We ran r²SCAN+rVV10 on a freestanding (001)-oriented Hf0.5Zr0.5O2 thin film 6 cation layers thick, cut from the ferroelectric orthorhombic Pca2_1 phase (P ∥ c, Hf/Zr layer-ordered, 1×2 supercell, passivated by 2 OH⁻ on the +P face and 2 H⁺ on the −P face, 1 Mg_Hf + 1 V_O per 53 Å², dopants in the top cation layer of the +P face) (remark: this method missed its lab check; the doped film is only metastable with the dopants in the middle; includes a rearrangement of a face with the dopants in the middle) and found that its E_seg (vs. film center, < 0 favorable) is -0.718 eV per Mg.